Calculated properties

| Formula | Space group | Method | Remark | net magnetization [μ_B/atom] |
|---|---|---|---|---|
| tetragonal K2MnF4 | I4/mmm | DFT-r2SCAN | - | 0.00 |
| BaZn(BF4)F3 | P21/m | r2SCAN+rVV10 | - | 0.00 |
| hexagonal Li4PtSn | P6/mmm | DFT-r2SCAN | - | 0.00 |
| BeGaAsTe | R3m | DFT-r2SCAN | - | 0.00 |
| CaGe2Cl4 | R-3m | HSEsol | - | 0.00 |
| tetragonal HoRhCuSi2 | P4/nmm | DFT-r2SCAN | 4f moments left out | 0.00 |
| rhombohedral K5Ag2Se2Cl3 | R-3m | rev-vdW-DF2 | - | 0.00 |
| tetragonal PdBeAs | P4/nmm | DFT-r2SCAN | - | 0.00 |
| tetragonal Cd2AlPN4 | I-4 | r2SCANh | - | 0.00 |
| monoclinic TcMnSb | Cm | DFT-r2SCAN | - | 0.00 |
| tetragonal Na3Ag4Te4 | P4mm | r2SCAN+rVV10 | - | 0.00 |
| tetragonal Nb5Be2Si | I4/mcm | DFT-r2SCAN | - | 0.00 |